DFT results

We ran rev-vdW-DF2 on ZnEt2 adsorbed on bare Re(0001) (coverage 0.95 per nm², reacted: split into ZnC2H5 (on Re) and C2H5 (on Re), 1 Zn-C bond opened) and found that its shortest bond from adsorbate Zn to surface Re is 2.71 Å.